Simulation summary

PET-OMat-S (machine-learned potential) predicts that a neutral W-site vacancy (V_W) (site 3 of 3) in W3Ti2Hf3C4 [#156] (48-atom supercell, elemental reference states) has a ΔE_f of 2.39 eV.
r2SCAN+rVV10 gives V7Rh [I4/mmm] an electronic density of states near the Fermi level (within about 0.4 eV) of 0.952 states/eV per atom.